Calculated properties

dielectric-dependent r2SCAN hybrid on r2SCAN geometries gives interstitial H at the 90° Shockley partial in Si (Fd-3m) (Burgers vector 1/6⟨112⟩, line along ⟨110⟩, glide plane (111), core structure: glide set, with the single-period reconstruction, one defect per 15.4 Å of line) (remark: the same calculation in r2SCAN missed its lab check; the clean core has a lower form, which was corrected for) a defect–dislocation binding energy at midgap E_F, q = 0 at the core and q = +1 in the bulk, positive for attraction of 0.71 eV.
r²SCAN gives Sc on Si's site at the Si core of the basal 30° Shockley partial in SiC (P63mc, No. 186) (4H polytype, Burgers vector 1/3⟨1-100⟩, line along ⟨11-20⟩, glide plane (0001), core structure: glide set, with its core atoms paired along the line, one defect per 12.3 Å of line) (remark: this method missed its lab check in Si) a defect–dislocation interaction energy at defect charge q = -1, with attraction counted as positive of 1.03 eV and a defect–dislocation interaction energy at defect charge q = 0, with attraction counted as positive of 1.47 eV.